| Formula | Space group | System | measured | Theory | Result |
|---|---|---|---|---|---|
| tetragonal Fr$_{2}$LuAgI$_{2}$Br$_{4}$ | I4/mmm, tetragonal | - | - | OFR2 | mean electron effective mass 0.26 electron masses |
| tetragonal MgBe$_{2}$ZnS$_{4}$ | P$\bar{4}$2m, tetragonal | +2% biaxial strain in the (001) plane | - | HSE | strain normal to the (001) plane -1.961 % |
| tetragonal BaPtZn$_{2}$Si | I4mm, tetragonal | - | - | vdW-DF3-opt2 | volume 20.5 Å³ per atom |
| MgZnGa4O8 | F-43m | - | - | GGA-PBEsol | shear modulus (Hill average) 79.43 GPa; Young's modulus (Hill average) 207.9 GPa; highest zone-centre vibration of the computed cell 681.4 cm⁻¹; energy of mixing from ZnGa2O4 and MgGa2O4 in the Fd-3m structure -1.654 meV/atom; Poisson's ratio (Hill average) 0.309; longitudinal speed of sound in a polycrystal 7.133 km/s |
| tetragonal CaAg$_{3}$Ga | I4mm, tetragonal | - | - | r²SCAN | resistivity times mean free path, ρλ (along c) 12.84 10⁻¹⁶ Ω m² |
| hexagonal WC | P-6m2 | +0.8% uniaxial strain along [0001] | - | optPBE-vdW | density of states within about 0.2 eV of the Fermi level 0.143 states/eV per atom; energy relative to the unstrained cell 1.765 meV/atom; uniaxial stress, positive in tension 6.717 GPa |
| Cr3Si-type V$_{3}$Pt | - | +2.4% biaxial strain in the (001) plane | - | r²SCAN | density of states within about 0.2 eV of the Fermi level 1.389 states/eV per atom; mean in-plane stress, positive in tension 10.42 GPa |
| orthorhombic CdHg$_{3}$Te$_{4}$ | Amm2, orthorhombic | - | - | r²SCAN | highest zone-centre vibration of the computed cell 148.7 cm⁻¹; energy of mixing from CdTe and HgTe in the P42/mnm structure 3.846 meV/atom |
| hexagonal SrAlSn | P$\bar{6}$m2, hexagonal | - | - | HSE | bulk modulus 43 GPa |
| hexagonal C2Mn | P6/mmm, no. 191 | lattice fixed to that of MnB2 | - | PBEsol+DMFT | largest lasting moment of a d shell in the paramagnet 2.707 μB; largest instantaneous moment of a d shell 3.125 μB |
| Rh4NiPtAl6 | I4/mmm | - | - | HSE03 | density of states within about 0.4 eV of the Fermi level 0.341 states/eV per atom |
| tetragonal sodium zirconium chloride | I4/m, tetragonal | - | - | GGA-PBEsol | highest zone-centre vibration of the computed cell 335.6 cm⁻¹ |
| monoclinic bismuth tetroxide | C2/c, monoclinic | +3% uniaxial strain along [001], other dimensions held | unstrained BiO2 (monoclinic, C2/c): optical gap 2.0 eV (powder, UV-Vis diffuse reflectance) | HSE | calculated smallest direct gap 2.265 eV; energy relative to the unstrained cell 7.153 meV/atom; uniaxial stress, positive in tension 5.630 GPa |
| tetragonal BaSr$_{3}$AsBiO | I4mm, tetragonal | - | - | HSE | formation energy -1.67 eV per atom |
| monoclinic RbSnInBr$_{4}$Cl$_{2}$ | C2, monoclinic | -2.4% biaxial strain in the (001) plane | - | DFT-LDA | volume 33.9 Å³ per atom |
| MnP-type zirconium monotelluride | - | - | - | optB86b-vdW | density of states within about 0.4 eV of the Fermi level 0.491 states/eV per atom |